Simulation summary

Formula & Symmetry & Method & Remark & ΔE_f [eV/atom] \\
\hline
orthorhombic PtAu2Cu intermetallic & Cmmm & r2SCAN meta-GGA & - & -0.03 \\
cubic cesium rubidium oxide CsRbO & F-43m & r2SCAN meta-GGA & - & -1.07 \\
rhombohedral Y2CBr2 & R-3m & vdW-DF3-opt1 & doubtful: it includes the strain energy of another functional's geometry & -1.58 \\
tetragonal barium gold phosphide BaAu2P4 & I4/mmm & HSE06 hybrid DFT & doubtful: it includes the strain energy of another functional's geometry & -0.40 \\
tetragonal Zr4CuZn intermetallic & P4/mmm & HSE06 hybrid DFT & - & -0.16 \\
Al4PAsSb2 & Amm2 & r2SCAN meta-GGA & - & -0.42 \\
rhombohedral ordered Cs0.5Rb0.5Br & R-3m & DFT (PBEsol) & - & -1.88 \\
orthorhombic Pd2YLaMg2Si4 & C222 & HSE06 hybrid DFT & - & -0.84 \\
rhombohedral palladium aluminum silicide PdAl4Si & R-3m & r2SCAN meta-GGA & - & -0.31 \\
chalcopyrite ZnSiSb2 & - & r2SCAN meta-GGA & - & -0.02 \\
LaHf2Cd3In6 & C2/m & AM05 & doubtful: it includes the strain energy of another functional's geometry & -0.23 \\
rhombohedral Ca2Pt3Sn intermetallic & R-3m & SevenNet-l3i5 (machine-learned potential) & - & -0.92 \\